DFT results

Sb substituting for W in amorphous W50Si20N30, site average by PBEsol on r²SCAN geometries (remark: not checked against measurements; a learned potential made the glass) => formation energy of the substitutional atom, bulk Sb and W references 1.87 eV